Calculated properties

r2SCAN+rVV10 gives an isolated Fe atom on suspended single-layer h-BN containing a hexavacancy whose 6 edge atoms are each passivated by one H (at its landing site) a distance of closest approach between Fe and H atoms of 1.90 Å.